DFT results

compound & system & method & remark & result \\
\hline
gas-phase protolysis MoH2Cp2 + HI → MoHCp2I + H2 & - & r2SCAN-D4//ωB97X-D3(BJ) & the same calculation in ωB97M-V missed its lab check on activation energies & ΔH‡(298 K) relative to separated reactants on the singlet surface 64.0 kJ mol⁻¹ \\
amorphous InGaZnO4 (cooled at 270 K/ps) & Zn atom (neighbours O at 1.93, 1.94, 1.97 and 2.11 Å; nearest metal Ga at 3.08 Å; 2.49 Å from the defect) at interstitial H (charge +1; as a hydroxyl; nearest metals Zn at 2.5 Å, Zn at 2.5 Å, In at 2.7 Å, Ga at 3.0 Å and Ga at 3.0 Å) & LAK ΔSCF on r2SCAN geometries & not checked against measurements; a learned potential made the glass; without the cell's charged background, about 0.2 eV higher per unit of positive charge & Zn 2p chemical shift in binding energy, referenced to the average of all Zn sites in the defect-free film 0.41 eV \\
isolated neutral B–V atom pair & lowest-energy state found, zero impact parameter, as a function of c.m. collision energy & scalar-relativistic PBE0 & not checked against measurements & internuclear separation at closest approach for E = 1 eV 1.370 Å; internuclear separation at closest approach for E = 3 eV 1.270 Å; internuclear separation at closest approach for E = 10 eV 1.093 Å; internuclear separation at closest approach for E = 30 eV 0.903 Å; internuclear separation at closest approach for E = 100 eV 0.692 Å; internuclear separation at closest approach for E = 300 eV 0.4963 Å \\
amorphous Ga2O3 & O atom (bonded to 3 Ga; 2.63 Å from the defect) at interstitial H (charge -1; as H on metal; nearest metals Ga at 1.6 Å, Ga at 2.2 Å, Ga at 2.5 Å, Ga at 2.6 Å and Ga at 3.2 Å) & r²SCAN & such values missed their lab check; a learned potential made the glass; usually not the lowest form at this charge; includes a lasting rearrangement of the glass & electric quadrupole coupling constant C_Q of the O-17 nucleus 5.36 MHz; quadrupole asymmetry parameter η 0.38 \\